Within rev-vdW-DF2, Cu(acac)2 adsorbed on Al/Cu-terminated θ-CuAl2(101) (acac: acetylacetonate) (remark: some starts fell apart, so it may be short-lived) is found to have an adsorption zero-point energy difference, adsorbed minus free state of -0.04 eV, a q_Bader(ads) of -2.26 e, a ΔΦ upon adsorption (1 adsorbate per 1.88 nm²) of -1.22 eV and a top harmonic vibrational frequency of the adsorbed species of 3116 cm^-1.
C on N's site next to O on N's site in BN (space group F-43m) (charge +1, spin 1/2, about C1 symmetry) was studied in DD-PBE0 on HSE06 geometries, where its total spin population on the B atoms equals 0.20 electrons, its total spin population on the C atoms equals 0.35 electrons, its total spin population on the N atoms equals 0.44 electrons and its total spin population on the O atoms equals 0.00 electrons.
Within ωB97M-V/C-PCM//B3LYP-D4, the wet-etch step in which HF in water breaks the Si-O bond of the SiGe cluster model SiH(GeH3)2-OH (3 extra explicit H2O, [etchant] = 1 M, associative pathway) (remark: this method missed its lab check) is found to have a Gibbs energy of activation at 25 °C taken as the largest increase from the reactants or any preceding minimum of 66.5 kJ/mol and a log10 of the Eyring rate constant per bond (s⁻¹) at 25 °C and 1 M etchant of 1.1.
Within PBEsol on r2SCAN geometries, one impact of a neutral 25 eV Kr atom on H-terminated Si(100)-(2×1) (one H per dimer atom) (incident along the surface normal, on a trajectory passing 1.92 Å from the Si atom 1.2 Å below the top and 0.14 Å from the Si atom 2.5 Å below the top, substrate at 0 K, at the moment of maximum force on the projectile) (remark: not checked against measurements; one trajectory, not a mean) is found to have a PE vs. resting slab + distant projectile of 10.17 eV.